NbC [Fm-3m], V solute, chemical potentials bounded by the elemental phases or spontaneous vacancy formation, competing compounds not considered | r²SCAN (remark: this method missed its lab check; this route is in doubt) | activation energy for Nb-vacancy-mediated diffusion at equilibrium under Nb-rich conditions, referenced to the most stable site: 7.53 eV | equilibrium activation energy for diffusion by the Nb vacancy mechanism, relative to its most stable site (C-rich limit): 7.47 eV
single C atom inserted into amorphous Ta₅₀Si₂₀N₃₀, in one cell, at the highest saddle of the easiest endless path, with nearby atoms Si 1.89, Si 1.90, Ta 2.12, Ta 2.17, Ta 2.34 Å away, without zero-point energy | r²SCAN (remark: not checked against measurements; a most stable site has a host atom moved to another place, and a lower one may have been missed; for H in metallic glasses such barriers are mostly above the measured ones; a learned potential made the glass) | diffusion barrier: 2.55 eV
one H atom on suspended graphene containing a double vacancy with its 4 rim C atoms replaced by N | RPBE-D3(0) on r2SCAN+rVV10 geometries (remark: barely checked against measurements) | E_b (most stable site, vs. free atom, positive when bound): 3.74 eV | energy relative to ½ H₂, at its deepest site: -1.45 eV | deepest-site energy with respect to the adsorbed atom on the undefected layer: -2.91 eV
amorphous SiO₂ surface with an F coverage of 4.1 nm⁻², ligand transfer F* + AlCl2(CH3) → Cl* + AlFCl(CH3), which hands Cl to a top Si atom (originally bonded to 3 O and 1 F), periodic surface cell, 1.45 nm² in area | transition-state theory on rev-vdW-DF2//r2SCAN+rVV10 (remark: r2SCAN+rVV10 missed its lab check on barriers; a higher saddle may lie on the way; one patch of a glass that a learned potential made; the surface is metastable, as it has a lower form) | log10 of the gas-surface reaction rate per open site in s⁻¹ at 1 Torr and 150 °C, gas phase as the initial state: -3.6 | log10 of the gas-surface reaction rate per open site in s⁻¹ at 1 Torr and 250 °C, gas phase as the initial state: -2.9 | log10 of the gas-surface reaction rate per open site in s⁻¹ at 1 Torr and 350 °C, gas phase as the initial state: -2.4 | base-10 logarithm of the forward rate constant in s⁻¹ at 150 °C, with the adsorbed state as the initial state: 1.0 | base-10 logarithm of the forward rate constant in s⁻¹ at 250 °C, with the adsorbed state as the initial state: 3.1 | base-10 logarithm of the forward rate constant in s⁻¹ at 350 °C, with the adsorbed state as the initial state: 4.6
InGaZnO₄ in the R3m structure with 11.1% La occupancy of the Zn positions (dopant density 1.4×10²¹ cm⁻³), Ga and Zn ordered into separate layers, periodic impurities in the neutral charge state, lattice vectors from r2SCAN before doping, SOC off | HSE06 on r2SCAN geometries (remark: not checked against measurements) | host-core-aligned shift of the valence band maximum (VBM) with doping: -0.172 eV | spectral weight P_Km(k) of the valence band edge state: 72 % | projection of the VBM state onto La: 0.3 % | change in CBM energy due to doping, with the host atom cores as reference: -0.110 eV | conduction-band-edge spectral weight after doping: 95 % | projection of the CBM state onto La: 0.8 %
amorphous 3:1:1 indium-gallium-zinc oxide, In atom (bonded to 5 O; 2.72 Å from the defect) at interstitial H (charge -1; as a hydroxyl; nearest metals In at 2.3 Å, Zn at 2.3 Å, Zn at 2.6 Å, In at 2.7 Å and In at 2.8 Å) | r²SCAN (remark: not checked against measurements; a learned potential made the glass; it may ionize in a larger cell; metals trap two of the electrons, and in HSE06 such forms are almost never as stable as charge +1; without the cell's charged background, about 0.2 eV higher per unit of positive charge; with the core hole its sign may differ) | In 1s binding energy shift in the initial-state approximation, relative to the In mean in the pristine film: -0.01 eV | initial-state indium 1s core-electron binding energy minus that of the same atom without the defect: -0.18 eV
zinc-blende GaP [F-43m], Ag_Ga, net magnetization 1 μB (q = -1), 0 μB (q = -2) | r²SCAN (remark: such energies were too low in their lab check) | vertical emission energy for radiative electron capture at charge state -1: 1.05 eV | E_abs for electron photoemission to the conduction band from q = -2 (vertical): 1.26 eV | vertical photoluminescence energy for hole capture at charge -2: 0.59 eV | vertical optical transition energy for hole ionization at q = -1: 0.80 eV
m-ZrO₂, C_O-Nb_Zr, charge 0, spin 1/2, on the O site with 4 Zr at a mean 2.21 Å, about C1 symmetry, nucleus: Zr with 6 O at 2.04 to 2.32 Å and 1 C at 2.27 Å, 2.27 Å from the atom with the most spin | DD-PBE0 on HSE06 geometries (remark: not checked against measurements; this charge is never the stable one) | e²qQ/h (⁹¹Zr): -26.7 MHz
TiCp2 adsorbed on Si-terminated TiSi(210) (axes b < c < a) | rev-vdW-DF2 (remark: the surface itself rearranges) | total net Bader charge summed over the adsorbate atoms: -0.01 e | ΔΦ upon adsorption (1 adsorbate per 1.95 nm²): -0.70 eV | highest harmonic vibrational frequency of the adsorbate: 3149 cm⁻¹
tetragonal (P42/nmc) ZrO2 with uncompensated vacancies on 1.56% of the O sites, clamped to the polar phase's (111) plane at 0% biaxial strain, in its own lowest orientation, Zr32O63 cell | HSE06 on r2SCAN+rVV10 geometries (remark: not checked against measurements) | HOMO offset relative to the polar Pca2_1 film, with levels aligned at the anions: 0.23 eV | E_CBM − E_CBM(polar Pca21 film), aligned at the anions: 0.15 eV
clean (111) surface of rhodium, Cl atom (bonded to Mo, and to 2 Rh of the surface; one of 2 alike) of intact adsorbed MoOCl4, coverage 1.01 × 10¹⁴ cm⁻² | r2SCAN+rVV10 (remark: at best metastable, as a reacted form is lower) | internuclear distance of the chlorine-molybdenum bond: 2.45 Å | adsorbate–substrate bond distance d(Cl–Rh): 2.47 Å | vertical distance above the highest heavy atom of the adsorbate-free surface: 2.1 Å
Si₂CN₄ [Aea2], Niᵢ | HSE (remark: a lower state may be missing; less sure for a partly filled d or f shell; the host's gap may be too narrow; this method missed its lab check) | (-1/-2) CTL above the VBM: 4.45 eV | (-1/-2) CTL below the CBM: 1.34 eV